First-principles data

Within PET-OMat-S (machine-learned potential), the (0 1 0) surface of AuAlAsBr [Cc, No. 9] (18.2 Å thick film) is found to have a surface energy σ of 0.22 J m⁻². The (11-20) surface of HgZnSe2 [P3m1, No. 156] (6.2 Å thick film) was studied in SevenNet-l3i5 (machine-learned potential), where its surface energy σ equals 0.17 J m⁻². Within revPBE, the (1 1 0) surface of NaCl (4.0 Å thick film) (remark: doubtful: it includes the strain energy of another functional's geometry) is found to have a surface energy σ of 0.20 J m⁻². Measurements on NaCl (Fm-3m) find a surface energy of 0.3 J/m² (in air, splitting). The (0001) surface of PtAu2Cu9 [P-3m1, No. 164] (12.8 Å thick film) was studied in DFT-PBEsol, where its surface energy σ equals 1.46 J m⁻². The (110) surface of NiCuSe2S2 [P2/m] (5.8 Å film) was studied in DFT-PBE (remark: doubtful: it includes the strain energy of another functional's geometry), where its surface energy σ equals 0.07 J m⁻². Within WC, the (10-11) surface of Hf2P2S [P-3m1, No. 164] (12.4 Å thick film) (remark: doubtful: it includes the strain energy of another functional's geometry) is found to have a surface energy σ of -0.16 J m⁻². The (0001) surface of hcp Mg (10.3 Å thick film) was studied in PET-OMat-S (machine-learned potential), where its surface energy σ equals 0.52 J m⁻². Measurements on Mg (P63/mmc) find a mean surface energy of 0.79 J/m². Within WC, the (0001) surface of Mo3Sn [P6_3/mmc, No. 194] (9.3 Å thick film) (remark: doubtful: it includes the strain energy of another functional's geometry) is found to have a surface energy σ of 1.60 J m⁻². The (110) surface of fcc Ca [Fm-3m] (7.8 Å film) was studied in PBE+D3(BJ), where its surface energy σ equals 0.66 J m⁻². Within MACE-MPA-0 (machine-learned potential), the (1 1 0) surface of GeSiO4 [I4_1md, No. 109] (6.5 Å thick film) is found to have a surface energy σ of 0.94 J m⁻². The (110) surface of MgAg [Pm-3m] (11.4 Å film) was studied in revPBE, where its surface energy σ equals 0.86 J m⁻². Within SevenNet-l3i5 (machine-learned potential), the (1 0 0) surface of CoPtNi [Imm2, No. 44] (4.0 Å thick film) is found to have a surface energy σ of 2.31 J m⁻². The (10-10) surface of WZ InP (7.3 Å thick film) was studied in PET-OMAD-S (machine-learned potential), where its surface energy σ equals 0.60 J m⁻². As measured, InP (F-43m) has a surface energy of 0.86 J/m² ((110) face, fracture surface energy). The (0 0 1) surface of rock salt AgBr (8.8 Å thick film) was studied in SevenNet-l3i5 (machine-learned potential), where its surface energy σ equals 0.10 J m⁻². Within DFT-PBEsol, the (100) surface of Na2LiTe3 [Cmcm] (7.0 Å film) is found to have a surface energy σ of 0.31 J m⁻². The (10-10) surface of Sc2Al [P6_3/mmc, No. 194] (16.8 Å thick film) was studied in MACE-MPA-0 (machine-learned potential), where its surface energy σ equals 1.41 J m⁻². Within PET-OMat-S (machine-learned potential), the (0 0 1) surface of HfTa2Si6 [C222, No. 21] (13.3 Å thick film) is found to have a surface energy σ of 1.89 J m⁻². Within DFT-PBEsol, the (0 1 0) surface of InAlN2 [Pna2_1, No. 33] (10.0 Å thick film) is found to have a surface energy σ of 1.88 J m⁻². Within SevenNet-0 (machine-learned potential), the (0 1 0) surface of LaYO3 [P2_1/m, No. 11] (3.8 Å thick film) is found to have a surface energy σ of 0.87 J m⁻². The (0001) surface of LiAg2 [P-3m1, No. 164] (6.8 Å thick film) was studied in DFT-PBE, where its surface energy σ equals 0.57 J m⁻². The (0 0 1) surface of PtPd2 [I4/mmm, No. 139] (11.9 Å thick film) was studied in DFT-PBE, where its surface energy σ equals 1.57 J m⁻². The (010) surface of TaNb3AsP3 [Cm] (8.4 Å film) was studied in DFT (r2SCAN) (remark: doubtful: it includes the strain energy of another functional's geometry), where its surface energy σ equals 2.70 J m⁻². Within non-SCC DFTB+LJ (tight binding), the (110) surface of BN [F-43m] (7.6 Å film) is found to have a surface energy σ of 1.74 J m⁻². The (1 0 0) surface of PtNiSi2 [Pmn2_1, No. 31] (5.2 Å thick film) was studied in PET-OMat-S (machine-learned potential), where its surface energy σ equals 1.46 J m⁻². The (10-11) surface of GaAlO3 [R-3, No. 148] (8.1 Å thick film) was studied in DFT-PBE (remark: doubtful: it includes the strain energy of another functional's geometry), where its surface energy σ equals 1.89 J m⁻². Within DFT (r2SCAN), the (11-20) surface of BaAgBi [P6_3/mmc, No. 194] (9.8 Å thick film) is found to have a surface energy σ of 0.64 J m⁻². Within DFT-PBE, the (11-20) surface of TlBi2 [P6/mmm, No. 191] (5.8 Å thick film) is found to have a surface energy σ of 0.15 J m⁻². Within MS2, the (0 1 0) surface of In3Al2GaP3As3 [Cm, No. 8] (6.1 Å thick film) (remark: doubtful: it includes the strain energy of another functional's geometry) is found to have a surface energy σ of 0.81 J m⁻². The (1 0 0) surface of HfO2 [P4_2/nmc, No. 137] (5.3 Å thick film) was studied in vdW-DF-cx, where its surface energy σ equals 2.16 J m⁻². The (0 1 0) surface of Ta2WMo2 [Fmmm, No. 69] (4.6 Å thick film) was studied in DFT (r2SCAN), where its surface energy σ equals 2.89 J m⁻². The (0 1 0) surface of In4P3As [Cm, No. 8] (10.5 Å thick film) was studied in DFT (r2SCAN), where its surface energy σ equals 0.60 J m⁻². The (0 1 0) surface of BeHgZnTe3 [Cm, No. 8] (8.5 Å thick film) was studied in DFT-PBEsol, where its surface energy σ equals 0.28 J m⁻².